At the rev-vdW-DF2 level, the band of the bend of OH bonded to Hf and Si (mixed with the Si-O stretch of O bonded to Hf and Si; the higher in wavenumber of 2 such; one mode per cell) at the reacting site before the step O-H* + (O)2HfCl2* → (O)3HfCl* + HCl (earlier: HfCl4 binds at O-H and loses Cl as HCl, then the grafted group loses Cl as HCl to another O-H) on amorphous SiO2 surface carrying 4.1 × 10¹⁴ OH/cm² (cell area 1.5 nm²) (remark: such values missed their lab check in r2SCAN+rVV10; one small patch, and a learned potential made the glass) shows a band position (harmonic approximation) of 1000 cm⁻¹. According to HSE06 at r²SCAN's lattice, the C interstitial adjacent to the F interstitial in diamond cubic Si (charge -1, Cs symmetry, local vibrational mode: the 3rd highest of 3 found about its light atoms, mainly a stretch of Si-F) (remark: further local modes may be missing) has a harmonic wavenumber for a supercell of 64 lattice sites with single-k-point sampling of 702 cm⁻¹.